According to r²SCANh, LiBa$_{2}$InO$_{4}$ (space group I$\bar{4}$, tetragonal) has a calculated smallest direct gap of 4.07 eV, a calculated band gap in the presence of spin-orbit coupling of 4.07 eV, a density of 5.72 g/cm³ and an E$_{hull}$ (compound itself excluded from the hull) of 118 meV per atom.
At the DFT (r2SCAN) level, YAl$_{4}$N$_{5}$ (space group Pca2$_{1}$, orthorhombic) shows a calculated smallest direct gap of 1.31 eV.
According to DFT (r2SCAN), 3R-zirconium(II) chloride has a density of 3.98 g/cm³, an E$_{hull}$ (compound itself excluded from the hull) of -80 meV per atom and a crystal binding energy relative to isolated atoms of 4.72 eV/atom.
At the hybrid DFT (HSE06) level, HfGeTe3 (space group Pnma) shows a calculated smallest direct gap of 0.55 eV and a calculated band gap in the presence of spin-orbit coupling of 0.36 eV.
At the r²SCAN+rVV10 level, ZnCO$_{3}$·5H$_{2}$O (space group P1, triclinic) shows a bulk elastic modulus of 33 GPa.
At the DFT (r2SCAN) level, Ba$_{2}$ScCrN$_{4}$ (space group Pca2$_{1}$, orthorhombic) shows a maximum local magnetic moment of 0.89 μ_B, a magnetic polarization J of 0.09 T, an absolute value of the spin polarization at E$_{F}$ of 100 % and an energy by which FM order is favored over the best competing order of 6 meV per magnetic atom.
According to r²SCAN+U+rVV10, TiO$_{2}$(N$_{2}$O$_{4}$) (space group P$\bar{1}$, triclinic) has a density of 2.56 g/cm³ and an E$_{hull}$ (compound itself excluded from the hull) of 49 meV per atom.
At the hybrid DFT (HSE06) level, Sc$_{2}$Be$_{3}$C$_{3}$ (space group P6$_{3}$/mmc, hexagonal) shows a calculated smallest direct gap of 2.11 eV.
According to G0W0 from r²SCAN, wolframite-type ferrous tungstate (start: r²SCAN) has a r2SCAN+G0W0 band gap of 1.15 eV, a spin-conserving E$_{g}$^dir (G0W0/r²SCAN) of 1.17 eV, a splitting between majority- and minority-spin conduction band minima in r²SCAN-based G0W0 of 0.00 eV and a VBM spin splitting from G0W0 with an r2SCAN starting point of 0.00 eV.
According to r²SCAN+U+rVV10, AuCr$_{2}$SbO$_{4}$ (space group C2/m, monoclinic) has a density of 7.03 g/cm³, an E$_{hull}$ (compound itself excluded from the hull) of 233 meV per atom and an electronic density of states at the Fermi level N(E$_{F}$) of 0.10 per eV per atom.
According to DFT (r2SCAN), CuFeSc2O5 (space group P-6m2) has an energy lowering from the most stable collinear to a non-collinear spin structure of 14.5 meV per magnetic atom, a frozen-geometry noncollinear (NCL) energy gain of 24.3 meV per magnetic atom, a noncoplanar energy gain ΔE vs. the lowest collinear or coplanar spin arrangement of 0.0 meV per magnetic atom, a stabilisation energy of the lowest-energy order found (collinear or non-collinear) with respect to the candidate's own magnetic order of 14.5 meV per magnetic atom, a ∠(S$_{i}$, S$_{j}$) for the closest spins that are neither parallel nor antiparallel of 120 deg and a resultant moment per magnetic site with spin orientations relaxed of 0.00 μ_B.
According to DFT (r2SCAN), ThFe2GeC (space group P63/mmc) has a density of 8.80 g/cm³, an E$_{hull}$ (compound itself excluded from the hull) of 167 meV per atom, a crystal binding energy relative to isolated atoms of 5.56 eV/atom and an electronic density of states at the Fermi level N(E$_{F}$) of 0.56 per eV per atom.
According to DFT (r2SCAN), CoAl$_{2}$ (space group P4/mmm, tetragonal) has a net spin moment of 0.0 Bohr magnetons per atom.
According to DFT (r2SCAN), a (001) slab of Mn$_{4}$OsIr$_{2}$Ga (space group I$\bar{4}$m2, tetragonal) has a surface energy γ of 2.1 J m⁻².
According to DFT (PBEsol), a (100) slab of UOs$_{3}$B (space group Pm$\bar{3}$m, cubic) has a surface energy γ of 2.1 J m⁻².
At the DFT (r2SCAN) level, LaAlZrO5 (space group P21/c) shows a cell volume per atom of 13 A^3/atom.
At the r²SCAN+rVV10 level, Ga3Te2 (space group P63/mmc) shows a net spin moment of 0.0 Bohr magnetons per atom.
At the r²SCAN+rVV10 level, HoCCl$_{6}$ (space group P6$_{3}$/m, hexagonal) shows a cell volume per atom of 31 A^3/atom.
At the r²SCAN+U+rVV10 level, AgMnSbO4F2 (space group P21/c) (remark: the magnetic order is undecided) shows a maximum local magnetic moment of 2.52 μ_B, a magnetic polarization J of 0.34 T and an energy by which FM order is favored over the best competing order of -1 meV per magnetic atom.
At the DFT (r2SCAN) level, Fe3Sn6Sb (space group C2/m) shows a cell volume per atom of 21 A^3/atom.
According to DFT (r2SCAN), PbAlF$_{7}$ (space group P$\bar{1}$, triclinic) has a calculated smallest direct gap of 2.75 eV.
According to r²SCAN+rVV10, NaInTe$_{2}$ (space group I$\bar{4}$2d, tetragonal) has a formation energy from the elements of -0.7 eV/atom.
At the r²SCAN+rVV10 level, Mg2Ti2Se5 (space group P1) shows a cell volume per atom of 21 A^3/atom.
At the r²SCAN+rVV10 level, Mg10MnBi6Te2 (space group P3m1) shows a cell volume per atom of 28 A^3/atom.